GaZn2PN4 (space group I-4, No. 82) was studied in r2SCAN meta-GGA, where its density equals 5.63 g/cm³, its energy above competing phases equals 12 meV/atom and its cohesive energy equals 4.14 eV/atom. Within r2SCAN meta-GGA, V2Cr2Tl3NaCl12 (space group P1, No. 1) is found to have a density of 4.08 g/cm³, an energy above competing phases of 23 meV/atom and a cohesive energy of 3.46 eV/atom.